Calculated properties

crystal & space group & method & mean interatomic distance between sulfur and its 4 nearest neighbouring atoms [Å] \\
\hline
CdMg$_{3}$S$_{4}$ & Cm, No. 8 & r²SCAN & 2.474 \\
Cd$_{3}$ZnS$_{2}$Se$_{2}$ & Pm, No. 6 & GGA-PBEsol & 2.485 \\